First-principles data

Task: estimate the DFT (LDA) result for HCl in I4mm (under an applied pressure of 1.5 GPa).
Answer: relative enthalpy ΔH vs. the Pnma polymorph 78.73 meV/atom